r2SCAN run on SrFeB (P4/nmm), (100) surface, 3.7 Å film (remark: doubtful: it includes the strain energy of another functional's geometry) finished: surface energy = 1.39 J/m2
HSE06 run on Mg3Pb4S3Se4 (R3m, No. 160), substitutional Sn impurity at the Pb site (site 2 of 4), 25% Sn substitution finished: lattice constant a = 4.042 Å, lattice constant c = 71.10 Å, mean distance from the doped site to its 6 nearest neighbours = 2.974 Å, change in volume per atom = -0.960 %
r2SCAN+D3(BJ) run on Mg2WPd9 (P4/mmm, No. 123), substitutional Zn impurity at the Mg site, 1/8 substitution finished: density of states within about 0.4 eV of the Fermi level = 0.609 states/eV per atom
HSE06 run on KTl2TaSe4 (I-42m, No. 121), neutral antisite Tl on the K sublattice, supercell size: 32 atoms finished: calculated widest gap near the Fermi level = 2.916 eV, calculated gap between filled and empty levels = 2.916 eV
PET-MAD-S 1.6 (machine-learned potential) run on Ba2SrS3 (P-3m1, No. 164) finished: energy of formation = -2.48 eV/atom
r2SCAN run on Cd7HgS4Se4 (P1, No. 1), neutral Cd-site vacancy (site 3 of 7), supercell size: 32 atoms finished: mean outward shift of the defect site's first shell of neighbours = -0.135 Å, largest shift of a host atom = 0.192 Å
r2SCAN run on TaWAl6 (Cmmm, No. 65) finished: density = 7.179 g/cm³, mean distance to the nearest neighbour = 2.695 Å, mean distance from Ta to its 12 nearest neighbours = 2.788 Å, mean distance from W to its 12 nearest neighbours = 2.786 Å
PET-OMat-S (machine-learned potential) run on CoPt2Pd (R-3m, No. 166) finished: elastic constant C44 = 54.39 GPa, Poisson's ratio (Hill average) = 0.334, longitudinal speed of sound in a polycrystal = 4.324 km/s, transverse speed of sound in a polycrystal = 2.160 km/s, elastic Debye temperature = 295.7 K